First-principles data

crystal & case & functional & remark & length of the breaking Ru-C bond in the transition state [Å] & absolute value of the transition-state imaginary frequency, frozen slab [cm⁻¹] & net adsorbate charge at the transition state from Bader analysis [e] & ZPE difference between transition state and initial state [eV] \\
\hline
reaction Ru(C6H6)(tmm)* → Ru(C6H6)* + tmm* on Ru(0001) precovered with 7.5 NH per nm² & 1.59 nm² cell, tmm: trimethylenemethane & rev-vdW-DF2 & the layer has a lower arrangement that the search missed; the barrier may be too high, as the path starts above the reactants' lowest state & 2.26 & 44 & -0.43 & -0.10 \\